Simulation summary

Task: estimate the r2SCAN meta-GGA result for Ru$_5$Y$_2$B$_4$ (Fmmm, No. 69).
Answer: bare conduction-electron plasma energy E$_p$ 3.24 eV, minimum unscreened plasma energy over polarizations 2.71 eV, energy of the lowest plasmon mode 19.66 eV, fraction of incident sunlight absorbed by an opaque specimen 43 %, VLT (10 nm film) 34 % and hyperbolic window width 0.00 eV

Task: estimate the r2SCAN meta-GGA result for Al$_3$RuY (Pm$\bar{3}$m, No. 221).
Answer: bare conduction-electron plasma energy E$_p$ 3.76 eV, energy of the lowest plasmon mode 16.77 eV, fraction of incident sunlight absorbed by an opaque specimen 50 %, VLT (10 nm film) 25 % and ⟨ε$_2$^inter⟩ (800–2500 nm) 15

Q: What does r2SCAN+U give for SrBiMn2O6 (I4mm)?
A: The bare conduction-electron plasma energy E$_p$ is 3.39 eV, the minimum unscreened plasma energy over polarizations is 3.30 eV, the energy of the lowest plasmon mode is 11.02 eV, the fraction of incident sunlight absorbed by an opaque specimen is 70 %, the VLT (10 nm film) is 79 % and the hyperbolic window width is 0.00 eV.

Task: estimate the r2SCAN meta-GGA result for GaIr$_4$La (P6/mmm, No. 191).
Answer: bare conduction-electron plasma energy E$_p$ 3.47 eV, minimum unscreened plasma energy over polarizations 3.09 eV, energy of the lowest plasmon mode 13.40 eV, localized surface plasmon resonance quality factor −ε$_1$/ε$_2$ at 633 nm 0.16, fraction of incident sunlight absorbed by an opaque specimen 38 % and VLT (10 nm film) 21 %

Q: What does r2SCAN meta-GGA give for Mg$_6$YCa$_2$ (P6/mmm, No. 191)?
A: The bare conduction-electron plasma energy E$_p$ is 4.29 eV, the minimum unscreened plasma energy over polarizations is 3.83 eV, the energy of the lowest plasmon mode is 10.62 eV, the localized surface plasmon resonance quality factor −ε$_1$/ε$_2$ at 633 nm is 0.91, the fraction of incident sunlight absorbed by an opaque specimen is 27 % and the VLT (10 nm film) is 37 %.

Task: estimate the r2SCAN meta-GGA result for AgAuZnAl (F-43m).
Answer: bare conduction-electron plasma energy E$_p$ 8.34 eV, energy of the lowest plasmon mode 11.84 eV, localized surface plasmon resonance quality factor −ε$_1$/ε$_2$ at 633 nm 0.39, fraction of incident sunlight absorbed by an opaque specimen 27 %, VLT (10 nm film) 17 % and ⟨ε$_2$^inter⟩ (800–2500 nm) 8.9

Q: What does r2SCAN meta-GGA give for RuFe$_4$Mo (F$\bar{4}$3m, No. 216)?
A: The bare conduction-electron plasma energy E$_p$ is 3.07 eV, the energy of the lowest plasmon mode is 9.70 eV, the localized surface plasmon resonance quality factor −ε$_1$/ε$_2$ at 633 nm is 0.10, the fraction of incident sunlight absorbed by an opaque specimen is 37 %, the VLT (10 nm film) is 13 % and the ⟨ε$_2$^inter⟩ (800–2500 nm) is 51.

Task: estimate the r2SCAN meta-GGA result for NiNbAs (Pnma, No. 62).
Answer: bare conduction-electron plasma energy E$_p$ 2.19 eV, minimum unscreened plasma energy over polarizations 2.05 eV, energy of the lowest plasmon mode 22.01 eV, fraction of incident sunlight absorbed by an opaque specimen 45 %, VLT (10 nm film) 23 % and hyperbolic window width 0.00 eV

Q: What does r2SCAN meta-GGA give for NbHf$_3$C$_4$ (Cmmm, No. 65)?
A: The bare conduction-electron plasma energy E$_p$ is 5.27 eV, the minimum unscreened plasma energy over polarizations is 5.19 eV, the energy of the lowest plasmon mode is 17.23 eV, the fraction of incident sunlight absorbed by an opaque specimen is 53 %, the VLT (10 nm film) is 34 % and the hyperbolic window width is 0.00 eV.

Q: What does r2SCAN meta-GGA give for SnPd$_{14}$Mg (P4/mmm, No. 123)?
A: The bare conduction-electron plasma energy E$_p$ is 4.40 eV, the minimum unscreened plasma energy over polarizations is 3.91 eV, the localized surface plasmon resonance quality factor −ε$_1$/ε$_2$ at 633 nm is 0.67, the fraction of incident sunlight absorbed by an opaque specimen is 30 %, the VLT (10 nm film) is 25 % and the hyperbolic window width is 0.00 eV.

Task: estimate the r2SCAN meta-GGA result for RhZr$_4$Ge (I422, No. 97).
Answer: bare conduction-electron plasma energy E$_p$ 2.84 eV, minimum unscreened plasma energy over polarizations 1.92 eV, energy of the lowest plasmon mode 17.17 eV, localized surface plasmon resonance quality factor −ε$_1$/ε$_2$ at 633 nm 0.40, fraction of incident sunlight absorbed by an opaque specimen 37 % and VLT (10 nm film) 26 %

Q: What does r2SCAN meta-GGA give for VRh6Ga (P4/mmm)?
A: The bare conduction-electron plasma energy E$_p$ is 4.79 eV, the minimum unscreened plasma energy over polarizations is 3.98 eV, the energy of the lowest plasmon mode is 21.88 eV, the localized surface plasmon resonance quality factor −ε$_1$/ε$_2$ at 633 nm is 0.34, the fraction of incident sunlight absorbed by an opaque specimen is 28 % and the VLT (10 nm film) is 8 %.

Q: What does r2SCAN meta-GGA give for Ga$_4$Ir$_2$RhSr (R$\bar{3}$m, No. 166)?
A: The bare conduction-electron plasma energy E$_p$ is 3.64 eV, the minimum unscreened plasma energy over polarizations is 1.91 eV, the energy of the lowest plasmon mode is 16.23 eV, the fraction of incident sunlight absorbed by an opaque specimen is 46 %, the VLT (10 nm film) is 26 % and the hyperbolic window width is 0.00 eV.

Task: estimate the r2SCAN meta-GGA result for Sc2PtSn (P4/mmm).
Answer: bare conduction-electron plasma energy E$_p$ 4.69 eV, minimum unscreened plasma energy over polarizations 4.51 eV, energy of the lowest plasmon mode 13.42 eV, localized surface plasmon resonance quality factor −ε$_1$/ε$_2$ at 633 nm 0.22, fraction of incident sunlight absorbed by an opaque specimen 42 % and VLT (10 nm film) 28 %

Q: What does r2SCAN meta-GGA give for Pt$_2$Ni (I4/mmm, No. 139)?
A: The bare conduction-electron plasma energy E$_p$ is 7.41 eV, the minimum unscreened plasma energy over polarizations is 6.64 eV, the localized surface plasmon resonance quality factor −ε$_1$/ε$_2$ at 633 nm is 0.67, the fraction of incident sunlight absorbed by an opaque specimen is 25 %, the VLT (10 nm film) is 18 % and the ⟨ε$_2$^inter⟩ (800–2500 nm) is 46.

Task: estimate the r2SCAN meta-GGA result for ScCuB4 (Pbam).
Answer: bare conduction-electron plasma energy E$_p$ 3.88 eV, minimum unscreened plasma energy over polarizations 2.51 eV, energy of the lowest plasmon mode 20.81 eV, fraction of incident sunlight absorbed by an opaque specimen 50 %, VLT (10 nm film) 37 % and hyperbolic window width 0.00 eV

Q: What does r2SCAN meta-GGA give for ordered BaAu$_2$In$_{0.5}$Al$_{1.5}$ (P$\bar{4}$m2, No. 115)?
A: The bare conduction-electron plasma energy E$_p$ is 4.43 eV, the minimum unscreened plasma energy over polarizations is 3.47 eV, the energy of the lowest plasmon mode is 10.52 eV, the localized surface plasmon resonance quality factor −ε$_1$/ε$_2$ at 633 nm is 0.70, the fraction of incident sunlight absorbed by an opaque specimen is 32 % and the VLT (10 nm film) is 29 %.

Task: estimate the r2SCAN meta-GGA result for CoSc$_3$La (Pm$\bar{3}$m, No. 221).
Answer: bare conduction-electron plasma energy E$_p$ 2.94 eV, energy of the lowest plasmon mode 12.18 eV, fraction of incident sunlight absorbed by an opaque specimen 44 %, VLT (10 nm film) 21 % and ⟨ε$_2$^inter⟩ (800–2500 nm) 30

Task: estimate the r2SCAN meta-GGA result for PtIr$_2$Ni (I$\bar{4}$m2, No. 119).
Answer: bare conduction-electron plasma energy E$_p$ 5.65 eV, minimum unscreened plasma energy over polarizations 3.68 eV, localized surface plasmon resonance quality factor −ε$_1$/ε$_2$ at 633 nm 0.54, fraction of incident sunlight absorbed by an opaque specimen 24 %, VLT (10 nm film) 9 % and hyperbolic window width 0.00 eV

Q: What does r2SCAN meta-GGA give for In$_2$Au$_8$Cu$_3$ (Cmmm, No. 65)?
A: The bare conduction-electron plasma energy E$_p$ is 6.44 eV, the minimum unscreened plasma energy over polarizations is 6.22 eV, the localized surface plasmon resonance quality factor −ε$_1$/ε$_2$ at 633 nm is 1.8, the fraction of incident sunlight absorbed by an opaque specimen is 23 %, the VLT (10 nm film) is 38 % and the hyperbolic window width is 0.00 eV.

Q: What does r2SCAN meta-GGA give for Ca3Ag2Zn4 (C2/m)?
A: The bare conduction-electron plasma energy E$_p$ is 5.49 eV, the minimum unscreened plasma energy over polarizations is 4.93 eV, the energy of the lowest plasmon mode is 11.01 eV, the localized surface plasmon resonance quality factor −ε$_1$/ε$_2$ at 633 nm is 1.8, the fraction of incident sunlight absorbed by an opaque specimen is 23 % and the VLT (10 nm film) is 45 %.

Task: estimate the r2SCAN meta-GGA result for tetragonal EuNi2As2 (I4/mmm, no. 139).
Answer: bare conduction-electron plasma energy E$_p$ 3.77 eV, energy of the lowest plasmon mode 16.65 eV, localized surface plasmon resonance quality factor −ε$_1$/ε$_2$ at 633 nm 0.26, fraction of incident sunlight absorbed by an opaque specimen 45 %, VLT (10 nm film) 40 % and hyperbolic window width 0.00 eV

Task: estimate the r2SCAN meta-GGA result for GaHf$_3$ (Pm$\bar{3}$m, No. 221).
Answer: bare conduction-electron plasma energy E$_p$ 3.94 eV, energy of the lowest plasmon mode 17.47 eV, localized surface plasmon resonance quality factor −ε$_1$/ε$_2$ at 633 nm 0.06, fraction of incident sunlight absorbed by an opaque specimen 38 %, VLT (10 nm film) 19 % and ⟨ε$_2$^inter⟩ (800–2500 nm) 49

Q: What does r2SCAN+rVV10 give for RhPd$_3$Se$_8$ (R$\bar{3}$m, No. 166)?
A: The bare conduction-electron plasma energy E$_p$ is 2.24 eV, the minimum unscreened plasma energy over polarizations is 1.73 eV, the energy of the lowest plasmon mode is 19.93 eV, the fraction of incident sunlight absorbed by an opaque specimen is 50 %, the VLT (10 nm film) is 24 % and the hyperbolic window width is 0.00 eV.